Within MS0, Cd₃HgMg₂O₆ [P1] (remark: doubtful: it includes the strain energy of another functional's geometry) is found to have a formation energy referenced to the Cmc21 phases of Hg₂MgO₃ and Cd₂MgO₃ of -2.314 meV per atom.
CdHgMgO3 [Cc] was studied in HSE06 (remark: doubtful: it includes the strain energy of another functional's geometry), where its formation energy referenced to the Cmc21 phases of Hg₂MgO₃ and Cd₂MgO₃ equals -2.656 meV per atom.